DFT results

RPBE on rescaled r²SCAN geometries run on Mo₂C (Pbcn), fluorine interstitial defect, ground-state site, F source: HF, by-product: H₂ (remark: not checked against measurements) finished: solution energy without ZPE correction = 3.81 eV, E_sol incl. r2SCAN ZPE = 3.76 eV
r2SCAN run on amorphous Na₂Si₂O₅ with one added Mo atom, +2 charge state, Fermi level at the middle of the gap, averaged over supercells using the most stable site in each (remark: not checked against measurements; a learned potential made the glass) finished: heat of solution relative to bulk Mo = 2.14 eV, solution energy (atomic Mo reference) = -3.48 eV